## cubic Mg2FeO4 (space group Fd-3m)
r2SCAN+U results
states at the Fermi level per eV per atom of its element (Fe 3d): 0.61
states at the Fermi level per eV per atom of its element (O 2p): 0.82

## cubic Fe2TaGa (space group Fm-3m)
DFT (r2SCAN) results
states at the Fermi level per eV per atom of its element (Fe 3d): 0.63
states at the Fermi level per eV per atom of its element (Ta 5d): 0.13
states at the Fermi level per eV per atom of its element (Ga 4s): 0.012
states at the Fermi level per eV per atom of its element (Ga 4p): 0.11

## trigonal La2Pt2SbP (space group P3m1)
DFT (r2SCAN) results
states at the Fermi level per eV per atom of its element (La 5d): 0.60
states at the Fermi level per eV per atom of its element (La 4f): 0.052
states at the Fermi level per eV per atom of its element (Pt 5d): 0.093
states at the Fermi level per eV per atom of its element (Sb 5s): 0.010
states at the Fermi level per eV per atom of its element (Sb 5p): 0.15
states at the Fermi level per eV per atom of its element (P 3p): 0.091

## Hf4PtAg (space group P4/mmm)
DFT (r2SCAN) results
states at the Fermi level per eV per atom of its element (Hf 5d): 0.51
states at the Fermi level per eV per atom of its element (Pt 5d): 0.24
states at the Fermi level per eV per atom of its element (Ag 4d): 0.055

## Ba2Pt3RuO12 (space group R-3m)
DFT (r2SCAN) results
states at the Fermi level per eV per atom of its element (Ba 5d): 0.080
states at the Fermi level per eV per atom of its element (Pt 5d): 0.51
states at the Fermi level per eV per atom of its element (Ru 4d): 0.98
states at the Fermi level per eV per atom of its element (O 2p): 0.27

## hexagonal Zr2Fe12P7 (space group P-6)
DFT (r2SCAN) results
states at the Fermi level per eV per atom of its element (Zr 4d): 0.19
states at the Fermi level per eV per atom of its element (Fe 3d): 0.37
states at the Fermi level per eV per atom of its element (P 3p): 0.035

## orthorhombic Sc3Mn2Ga9 (space group Immm)
DFT (r2SCAN) results
states at the Fermi level per eV per atom of its element (Sc 3d): 0.55
states at the Fermi level per eV per atom of its element (Mn 3d): 0.61
states at the Fermi level per eV per atom of its element (Ga 4s): 0.019
states at the Fermi level per eV per atom of its element (Ga 4p): 0.14

## orthorhombic CaLa6Zn5 (space group Cmmm)
DFT (r2SCAN) results
states at the Fermi level per eV per atom of its element (Ca 3d): 0.44
states at the Fermi level per eV per atom of its element (La 5d): 1.19
states at the Fermi level per eV per atom of its element (La 4f): 0.12
states at the Fermi level per eV per atom of its element (Zn 3d): 0.015

## Y2RhIrSi4 (space group Amm2)
DFT (r2SCAN) results
states at the Fermi level per eV per atom of its element (Y 4d): 0.56
states at the Fermi level per eV per atom of its element (Rh 4d): 0.31
states at the Fermi level per eV per atom of its element (Ir 5d): 0.32
states at the Fermi level per eV per atom of its element (Si 3p): 0.26

## Mg2Au (space group P-62m)
DFT (r2SCAN) results
states at the Fermi level per eV per atom of its element (Au 5d): 0.029

## tetragonal Sc2Mg3Ru (space group P4/mmm)
DFT (r2SCAN) results
states at the Fermi level per eV per atom of its element (Sc 3d): 0.42
states at the Fermi level per eV per atom of its element (Ru 4d): 0.31

## triclinic Ag2In8Sn (space group P-1)
DFT (r2SCAN) results
states at the Fermi level per eV per atom of its element (Ag 4d): 0.053
states at the Fermi level per eV per atom of its element (In 5s): 0.12
states at the Fermi level per eV per atom of its element (In 5p): 0.36
states at the Fermi level per eV per atom of its element (Sn 5s): 0.085
states at the Fermi level per eV per atom of its element (Sn 5p): 0.36

## Gd5Sn3O (space group P63/mcm)
DFT (r2SCAN) results
states at the Fermi level per eV per atom of its element (Gd 5d): 0.46
states at the Fermi level per eV per atom of its element (Gd 4f): 0.019
states at the Fermi level per eV per atom of its element (Sn 5s): 0.004
states at the Fermi level per eV per atom of its element (Sn 5p): 0.11
states at the Fermi level per eV per atom of its element (O 2p): 0.040

## orthorhombic Pd6Au5S (space group Immm)
DFT (r2SCAN) results
states at the Fermi level per eV per atom of its element (Pd 4d): 0.39
states at the Fermi level per eV per atom of its element (Au 5d): 0.10
states at the Fermi level per eV per atom of its element (S 3p): 0.67

## monoclinic La2Pt6BSb (space group Cm)
DFT (r2SCAN) results
states at the Fermi level per eV per atom of its element (La 5d): 0.43
states at the Fermi level per eV per atom of its element (La 4f): 0.060
states at the Fermi level per eV per atom of its element (Pt 5d): 0.23
states at the Fermi level per eV per atom of its element (B 2p): 0.33
states at the Fermi level per eV per atom of its element (Sb 5s): 0.032
states at the Fermi level per eV per atom of its element (Sb 5p): 0.38

## monoclinic La6Ni2Rh (space group P2_1/c)
DFT (r2SCAN) results
states at the Fermi level per eV per atom of its element (La 5d): 0.95
states at the Fermi level per eV per atom of its element (La 4f): 0.090
states at the Fermi level per eV per atom of its element (Ni 3d): 0.22
states at the Fermi level per eV per atom of its element (Rh 4d): 0.18

## tetragonal Pd7Zn (space group I4/mmm)
DFT (r2SCAN) results
states at the Fermi level per eV per atom of its element (Pd 4d): 1.32
states at the Fermi level per eV per atom of its element (Zn 3d): 0.010

## orthorhombic Ca2Pd2Ag (space group Immm)
DFT (r2SCAN) results
states at the Fermi level per eV per atom of its element (Ca 3d): 0.22
states at the Fermi level per eV per atom of its element (Pd 4d): 0.11
states at the Fermi level per eV per atom of its element (Ag 4d): 0.039

## tetragonal Ti3VPd12 (space group P4/mmm)
DFT (r2SCAN) results
states at the Fermi level per eV per atom of its element (Ti 3d): 0.27
states at the Fermi level per eV per atom of its element (V 3d): 0.94
states at the Fermi level per eV per atom of its element (Pd 4d): 0.054

## YAu4Si2 (space group Cmmm)
DFT (r2SCAN) results
states at the Fermi level per eV per atom of its element (Y 4d): 0.40
states at the Fermi level per eV per atom of its element (Au 5d): 0.077
states at the Fermi level per eV per atom of its element (Si 3p): 0.24

## ScZrRuZn (space group P4mm)
DFT (r2SCAN) results
states at the Fermi level per eV per atom of its element (Sc 3d): 0.61
states at the Fermi level per eV per atom of its element (Zr 4d): 1.15
states at the Fermi level per eV per atom of its element (Ru 4d): 0.27
states at the Fermi level per eV per atom of its element (Zn 3d): 0.025

## alpha-CeC2
DFT (r2SCAN) results
states at the Fermi level per eV per atom of its element (Ce 5d): 0.44
states at the Fermi level per eV per atom of its element (Ce 4f): 1.22
states at the Fermi level per eV per atom of its element (C 2p): 0.14

## cubic Fe3PtN (space group Pm-3m)
DFT (r2SCAN) results
states at the Fermi level per eV per atom of its element (Fe 3d): 0.90
states at the Fermi level per eV per atom of its element (Pt 5d): 0.28
states at the Fermi level per eV per atom of its element (N 2p): 0.11

## TaVPt6 (space group P4/mmm)
DFT (r2SCAN) results
states at the Fermi level per eV per atom of its element (Ta 5d): 0.25
states at the Fermi level per eV per atom of its element (V 3d): 1.02
states at the Fermi level per eV per atom of its element (Pt 5d): 0.18